At the DFT-r2SCAN level, the RuPt5(001) surface [P4/mmm] shows a γ_surf of 2.00 J/m2.